Calculated properties

[r²SCAN on HSE06 geometries] rutile TiO2 in P42/mnm, Os-on-Ti substitution (Os_Ti), charge +1, spin 3/2, about D2h symmetry, nucleus: Ti with 6 O at 1.93 to 2.00 Å, 3.59 Å from the atom with the most spin, mean of 4 alike (remark: hardly checked against measurements for such a metal; in a test radical the isotropic part was over 25% off the all-electron value): A_iso(⁴⁷Ti) = -1.15 MHz, A_dip(⁴⁷Ti) (A∥ = A_iso + 2A_dip) = -0.21 MHz